According to HSE06+D3(BJ), TaZrHfSe6 [R3] has an electronic density of states near the Fermi level (within about 0.4 eV) of 0.319 states/eV per atom.

At the PBEsol level, Ag7Al [I4/mmm] shows a minimum optical phonon frequency ω_min at the Γ point (imaginary modes negative) of 79.26 cm^-1.

At the r2SCAN level, Ga2AgAu4La [R-3m] shows a formation energy from the elements of -0.4 eV atom⁻¹.

At the PBEsol level, Al2La3 [P4/mbm] shows an incompressibility of 45 GPa.

According to r2SCAN+D3(BJ)-ATM+SOC, Sc3Pd2 [R-3] has an electronic density of states near the Fermi level (within about 0.4 eV) of 1.012 states/eV per atom.

At the PBEsol level, the (100) surface of CaFeO3 [Pnma] (7.9 Å film) shows a specific surface energy of 1.0 J/m^2.

At the r2SCAN+D4 level, the (010) surface plane of AlCdAgTe3 [Cm] (film thickness 6.6 Å) shows a VBM depth below vacuum of 5.4 eV.

According to rVV10, the Te_Br defect (site 1 of 2) in ReTl2Br6 [C2/m] (1 of 24 replaced) (remark: not the ground state; doubtful: the cell isn't fully relaxed) has a substitution energy of 1.8 eV.

According to vdW-DF-C09, Mo2BaO6 [P-31m] has an electronic density of states near the Fermi level (within about 0.4 eV) of 0.493 states/eV per atom, a degree of spin polarisation around EF of 39.64 % and a largest atomic spin magnetic moment of 0.734 μB.

According to MACE-MPA-0 (machine-learned potential), NiRuWSi3 [R3m] has an incompressibility of 161 GPa.

According to HISS, a sheet of ZrTiSnS6 has an electron affinity (EA) of 5.6 eV.

According to r2SCAN, Ga2Al3N5 [C2/m] has an a of 9.199 Å, a length of lattice vector b of 4.108 Å and a unit cell dimension c of 6.501 Å.

At the SevenNet-l3i5 (machine-learned potential) level, the (100) surface of matlockite-type BaFCl [P4/nmm] (4.4 Å film) shows a specific surface energy of 0.3 J/m^2.

According to r2SCAN+D3(BJ), Nb2W2S7Se [P1] has an electronic density of states near the Fermi level (within about 0.4 eV) of 0.457 states/eV per atom.

At the PBEsol+DMFT level, a thin (001)-oriented layer of InRh2Ta2 (~8 Å thick, indexed on the ordered crystal's axes, outermost Ta replaced by V) shows a largest lasting magnetic moment of any d shell in the paramagnetic regime of 2.100 μB and a largest equal-time local magnetic moment of any d shell of 2.666 μB.

According to mBEEF, the Va_V (q = 0) defect in MoVNb2 [F-43m] (supercell of 32 atoms) has an electronic density of states near the Fermi level (within about 0.4 eV) of 1.077 states/eV per atom.